DFT results

| crystal | symmetry | system | method | remark | energy of substitution [eV] |
|---|---|---|---|---|---|
| ordered Ge0.8125Si0.1875 | #8 | silicon-site phosphorus (site 2 of 3), 1-in-12 replacement | LDA | doubtful: it includes the strain energy of another functional's geometry | 0.43 |
| C15 TiCo2 | Fd-3m | Nb substituting for Ti, 1 in 8 | TPSS | doubtful: it includes the strain energy of another functional's geometry | 0.47 |
| ordered Sn0.75Ge0.25O2 | #47 | oxygen-site nitrogen (site 4 of 4), 1-in-16 replacement | SevenNet-0+D3(BJ) (machine-learned potential) | - | 4.67 |
| Ir4Ba3Ge16 | #69 | barium-site yttrium (18-fold site), 1-in-6 replacement | HSE06 | - | 0.46 |
| MoP2 | Cmc21 | Ru substituting for Mo, 1 in 12 | r2SCAN | - | 0.78 |
| ZrTiPd2Cu2In2 | P-4m2 | Ge substituting for In (14-fold site), 1 in 8 | PET-OMat-S (machine-learned potential) | - | 0.12 |
| Ge3N4 | I41/amd | Cu substituting for Ge (4-fold site), 1 in 12 | TPSS | doubtful: it includes the strain energy of another functional's geometry | 4.28 |
| GaCu3Sr4 | #25 | copper-site platinum (site 2 of 3), 1-in-12 replacement | SevenNet-l3i5 (machine-learned potential) | - | -2.02 |
| lithium peroxide (LiO) | #136 | lithium-site magnesium, 1-in-16 replacement | LDA | doubtful: it includes the strain energy of another functional's geometry | -0.89 |
| HgO | P3221 | Tl substituting for Hg, 1 in 12 | LDA | doubtful: it includes the strain energy of another functional's geometry | -0.40 |
| GaCu7Si2 | #139 | gallium-site lead, 1-in-5 replacement | r2SCAN | - | 0.98 |
| NaAg2AlF6 | R-3 | Pb substituting for Na, 1 in 4 | AM05 | - | 3.20 |
| Y2ScInN4 | Pmm2 | C substituting for N (next to 3 In, 2 Sc and 1 Y), 1 in 16 | r²SCAN+SOC | doubtful: it includes the strain energy of another functional's geometry | 3.43 |
| Ti3Zr2Si4 | #14 | silicon-site germanium (next to 1 Si, 5 Ti and 3 Zr), 1-in-16 replacement | OFR2 | doubtful: it includes the strain energy of another functional's geometry | 0.20 |
| VPt3S2Se6 | - | P substituting for S (next to 3 Pt) in a sheet, 1 in 6 | r²SCAN+D3(BJ) | doubtful: it includes the strain energy of another functional's geometry | 1.11 |
| nickel aluminate (NiAl2O4) | #141 | aluminum-site lithium, 1-in-8 replacement | r2SCAN | doubtful: it includes the strain energy of another functional's geometry | 2.82 |
| L12 FePt3 | Pm-3m | As substituting for Pt, 1 in 24 | PET-OMat-S (machine-learned potential) | not the ground state | 0.60 |
| monoclinic gallium telluride | - | tellurium-site chlorine (site 3 of 3), 1-in-18 replacement | MACE-MPA-0+D3(BJ) (machine-learned potential) | - | -0.62 |
| GaIn7As7Sb | #8 | indium-site zinc (site 1 of 5), 1-in-14 replacement | r2SCAN | - | 0.61 |
| FePt2Sn4 | P-1 | Ru substituting for Fe, 1 in 4 | PBEsol | - | 0.04 |
| chalcostibite CuSbS2 | Pnma | Cr substituting for Cu, 1 in 8 | PET-OMat-S (machine-learned potential) | - | 0.50 |
| NbTi3Ge8 | #21 | titanium-site zirconium (site 2 of 2), 1-in-6 replacement | HSE06 | doubtful: it includes the strain energy of another functional's geometry | -0.33 |
| CoMn3Si4 | #146 | cobalt-site iridium, 1-in-4 replacement | PET-OMat-S (machine-learned potential) | - | 0.00 |
| In2Ba3O5Se | #123 | selenium-site phosphorus, 1-in-4 replacement | r²SCAN+D3(BJ)-ATM | - | 3.25 |